1. wz-GaN:Mg,W with 6.25% Mg and 2.08% W as percentages of all cation sites, relaxed lattice parameters and positions (zero stress), one Ga₄₄Mg₃WN₄₈ SQS, no configurational averaging: r2SCAN+rVV10 effective coordination number of Ga 3.9, mean bond length of Ga 1.944 Å, effective coordination number of Mg 3.9, mean bond length of Mg 2.037 Å, effective coordination number of W 4.0, mean bond length of W 1.875 Å
2. anatase polymorph of TiO₂ doped substitutionally with 1 Ga (for Ti) and interstitially with 1 H per 16 formula units, most stable arrangement identified, P1 cell fully relaxed at 0 GPa: r2SCAN+rVV10 (remark: not checked against measurements) effective coordination number of Ga 5.9, largest displacement of Ga from its ideal site 0.04 Å, largest displacement of O from its ideal site 0.35 Å, mean bond length of H 0.977 Å, shortest bond of H 0.977 Å, effective coordination number of H 1
3. zinc blende GaN co-doped with 16.7% Be and 16.7% Sn on the cation sites, relaxed lattice parameters and positions (zero stress), one Ga₃₂Be₈Sn₈N₄₈ SQS, no configurational averaging: r2SCAN+rVV10 effective coordination number of Ga 4.0, mean bond length of Ga 1.947 Å, effective coordination number of Sn 4.0, mean bond length of Sn 2.048 Å, effective coordination number of Be 3.9, mean bond length of Be 1.815 Å
4. w-GaN:Yb with Yb at 8.33% of cation sites, relaxed lattice parameters and positions (zero stress), one Ga₄₄Yb₄N₄₈ SQS, no configurational averaging: r2SCAN+rVV10 effective coordination number of Ga 4.0, mean bond length of Ga 1.951 Å, effective coordination number of Yb 4.0, mean bond length of Yb 2.162 Å, effective coordination number of N 3.9, mean bond length of N 1.959 Å